DFT results

PBEsol ΔSCF on r2SCAN+rVV10 geometries run on α-cristobalite SiO2 (101) with silanol number αOH = 4.9 nm⁻² (single silanols), surface O atom (bonded to H and Si, and to In of the adsorbate; donating an H bond to O; level with the adsorbate-free surface's top heavy atom) beside intact adsorbed InEt3, coverage 0.61 per nm² (remark: its lab check passed, but had no case like this) finished: O 1s XPS binding energy referred to the vacuum level of the surface before adsorption and calibrated to a single measured peak = 538.55 eV, ΔEB(O 1s) relative to the substrate line = 0.61 eV
r2SCAN ΔSCF on r2SCAN+rVV10 geometries run on hydroxylated m-HfO2(-111) with terminal and bridging OH coverages of 2.3 and 2.3 nm⁻², surface O atom (bonded to 2 H and Hf; donating an H bond to O; 0.1 Å above the adsorbate-free surface's top heavy atom) beside reacted HCl (split into Cl (on Hf) and H (on O)), coverage 0.76 per nm² (remark: its lab check passed, but had no case like this; other products may be lower) finished: O 1s XPS binding energy referred to the vacuum level of the surface before adsorption and calibrated to a single measured peak = 538.76 eV, ΔEB(O 1s) relative to the substrate line = 3.56 eV, O 1s BE shift from the substrate line (initial-state part only) = 1.68 eV, final-state component of the O 1s CLS (referenced to the substrate line) = 1.88 eV
r2SCAN ΔSCF on r2SCAN+rVV10 geometries run on bare α-Al2O3(0001), surface O atom (bonded to 2 Al, and to C of the adsorbate; 0.2 Å above the adsorbate-free surface's top heavy atom) beside intact adsorbed CF3COOH, coverage 0.73 per nm² (remark: its lab check passed, but had no case like this; at best metastable, as a reacted form is lower; a bond of the surface opens) finished: O 1s XPS binding energy referred to the vacuum level of the surface before adsorption and calibrated to a single measured peak = 536.89 eV, ΔEB(O 1s) relative to the substrate line = 1.55 eV, O 1s BE shift from the substrate line (initial-state part only) = 1.45 eV, final-state component of the O 1s CLS (referenced to the substrate line) = 0.10 eV